r²SCAN gives a neutral Sn vacancy (site 3 of 3) in SiSn in Imm2 (30-atom cell) a mean radial displacement of the defect's first coordination shell (positive outward) of -0.386 Å and a largest displacement of a host atom of 0.570 Å.

PBE predicts that Zn substituting for Ga in wurtzite GaN in P63mc (1 in 18) (remark: doubtful: it includes the strain energy of another functional's geometry) has an energy of substitution of 2.15 eV.

LDA predicts that a sheet of MoSeTe in R3m, no. 160 (2-layer-thick film) (remark: doubtful) has an EA of 4.95 eV.

r²SCAN predicts that a P substitutional on Se (site 1 of 2) in ordered K0.5Na0.5LiSe in P4mm, no. 99 (doped with 25% phosphorus and biaxially strained by +1% in the (001) plane) has a total magnetic moment per cell of 1 μB and a maximum local spin moment of 0.268 μB.

PBEsol predicts that the (111) surface plane of bcc Fe (7.2 Å thick film) has an average nearest-neighbor distance ⟨d_NN⟩ of 2.349 Å, a z_max − z_min of the slab's atomic positions of 6.239 Å and a shortest nearest-neighbor distance of 2.323 Å.

PBE gives ordered Mg0.375Cd0.125Zn0.5Se in P3m1, no. 156 a m_e* of 0.12 m_0.

r²SCAN predicts that Y3ScCu4 intermetallic in Im-3m, no. 229 has an isotropic aggregate V_S of 2.506 km s⁻¹ and a Debye temperature from elastic constants of 307.7 K.

PW91 gives the (110) surface plane of ordered CuIn0.5Al1.5 in Fmm2, no. 42 (6.6 Å thick film) a work function of 4.20 eV.

PBEsol gives RuTe2 in Pa-3 a cell length a of 6.361 Å. Measurements on it find a = 6.36 Å (C2 (pyrite type)).

PBE predicts that a sheet of As4Se3S3 has a mixing enthalpy ΔH_mix with respect to As2Se3 and As2S3 in the same 2D structure of 2.076 meV atom⁻¹.

PBE gives the (110) surface plane of MgLiBi intermetallic in F-43m, no. 216 (9.3 Å thick film) (remark: doubtful: the cells may differ in a second way, such as a distortion that only some of them made, so their differences needn't come from the stated change) a surface formation energy of -0.03 J m-2.

PET-OMat-S (machine-learned potential) gives the (110) surface plane of KH (potassium hydride) in Fm-3m, no. 225 (15.9 Å thick film) a surface formation energy of 0.28 J m-2.

PBE+D3 predicts that a H substitutional on O (next to 3 Ca and 3 Sr) in Sr2CaO3 (strontium calcium oxide) in P-3m1, no. 164 (-2.4% biaxial strain in the (0001) plane (cubic {111}), 1 in 12 substituted) (remark: doubtful) has a total magnetic moment per cell of 0.000 μB and a maximum local spin moment of 0.000 μB.

r²SCAN gives the (11-20) surface plane of ScZnAlO4 (scandium zinc aluminum oxide) in R3m, no. 160 (8.0 Å thick film) (remark: doubtful: it includes the strain energy of another functional's geometry) a surface formation energy of 1.34 J m-2.

AM05 gives VSnO4 (vanadium tin oxide) in I4_1md, no. 109 a ΔE_f of -1.99 eV per atom.

PBE gives a Tl substitutional on Cd in Lu2CdS4 (lutetium cadmium sulfide) in I4_1/amd, no. 141 (site fraction 1/4) (remark: doubtful) a total magnetic moment per cell of 0.099 μB and a maximum local spin moment of 0.021 μB.

PBEsol predicts that a S substitutional on Se (6-fold site) in a sheet of ordered Sb2Se1.5Te1.5 (site fraction 1/6) has a theoretical maximum gap around the Fermi energy of 0.214 eV and a theoretical energy gap between occupied and unoccupied states of 0.214 eV.

PBE+D3(BJ) predicts that Au substituting for Zn in Mg3ZnO4 in Cmmm (1 in 4) (remark: doubtful: it includes the strain energy of another functional's geometry) has an energy of substitution of 5.21 eV.

r²SCAN predicts that Cl substituting for S (site 8 of 8) in ZnS in P3m1 (4.17% Cl) has a cell length a of 3.826 Å, a unit-cell parameter c of 25.06 Å, a mean dopant-site bond length (CN = 4) of 2.545 Å and a change in cell volume per atom of 1.587 %.

r²SCAN gives a Sb substitutional on Sn (site 6 of 6) in ordered Sn0.375Ge0.625 in Pm, no. 6 (dopant: Sb, 8.33%) a N(E) within ~0.4 eV of E_F of 0.156 states/eV per atom.

PBEsol predicts that a neutral vacant As site (next to 1 Ga and 3 In) in In2GaPAs2 in Cm, no. 8 (supercell size: 36 atoms, reference: pure elements) (remark: doubtful) has a formation energy of 2.19 eV.

PBE gives W substituting for Zr in ZrTiN2 in R-3m (25% W) a N(E) within ~0.4 eV of E_F of 0.413 states/eV per atom.

LDA predicts that a sheet of Bi3SbTe6 in Cm, no. 8 (number of layers: 1) (remark: doubtful: the k-points may have missed a band edge, or a crossing of bands) has a theoretical E_g (direct) of 1.176 eV.

r²SCAN gives a neutral Se interstitial in WVSe2Te2 in P-6m2, no. 187 (calculated in a cell of 24 atoms) a N(E) within ~0.4 eV of E_F of 0.311 states/eV per atom, a spin polarization ratio near the Fermi energy of -2.74 %, a total magnetic moment per cell of 1.995 μB and a maximum local spin moment of 1.227 μB.

PBE gives the (110) surface plane of Fe3Co2Ni intermetallic in P4/mmm, no. 123 (8.1 Å thick film) a surface formation energy of 2.02 J m-2.

PBEsol predicts that a sheet of AuH4CoO4 in P-1, no. 2 (number of layers: 1) has an ionization energy of 3.38 eV.

PBE predicts that the (11-20) surface plane of hexagonal MoP (9.6 Å thick film) (remark: doubtful: it includes the strain energy of another functional's geometry) has a surface formation energy of 2.41 J m-2.

r2SCAN+D3(BJ)-ATM gives a sheet of ordered SnS1.5Se0.5 in Cm, no. 8 (3-layer-thick film) a cleavage energy of 0.23 J m-2.

PBE predicts that a Ge substitutional on Ga (site 5 of 5) in ordered Ga0.625Al0.375As in P3m1, no. 156 (site fraction 1/15) (remark: doubtful) has an energy of substitution of 1.10 eV.

PBE+D3(BJ) predicts that a Sn substitutional on Ga (site 1 of 4) in ordered GaTe0.25Se0.5S0.25 in P3m1, no. 156 (dopant: Sn, 6.25%) has a cell length a of 3.847 Å, a unit-cell parameter c of 15.81 Å, a mean dopant-site bond length (CN = 4) of 2.657 Å and a change in cell volume per atom of 0.967 %.

PBEsol gives the (0001) surface of Co2AlSi2 in P-3m1 (9.3 Å film) a N(E) within ~0.2 eV of E_F of 0.274 states/eV per atom.

r²SCAN predicts that ordered Sn0.125Ge0.125Si0.75 in Cm, no. 8 has a theoretical bandgap energy of 0.60 eV.